Calculated properties

A Zn atom (bonded to 4 O; 3.39 Å from the defect) at interstitial H (charge -1; as a hydroxyl; nearest metals Ga at 2.7 Å, In at 2.8 Å, In at 2.8 Å, Zn at 2.9 Å and In at 2.9 Å) in InGaZnO4 in the amorphous state was studied in r2SCAN (remark: not checked against measurements; a learned potential made the glass; it may ionize in a larger cell; metals trap two of the electrons, and in HSE06 such forms are almost never as stable as charge +1; without the cell's charged background, about 0.2 eV higher per unit of positive charge; with the core hole its sign may differ), where its Zn 1s binding energy shift without final-state effects, relative to the Zn average in the defect-free film equals -0.39 eV and its initial-state Zn 1s core-level binding energy shift relative to the same atom in the defect-free structure equals -0.43 eV.